DFT results

Ni on Ga's site in wurtzite GaN in P63mc (neutral, 3 unpaired electrons) was studied in r2SCAN, where its off-centre shift of nickel relative to the lattice site equals 0.01 Å.

Within r2SCAN, a Ni(C) center in diamond (carbon) (charge +1, 1 unpaired electron) (remark: rough, as its spin state depends on the k-points) is found to have an off-centre shift of nickel relative to the lattice site of 0.08 Å.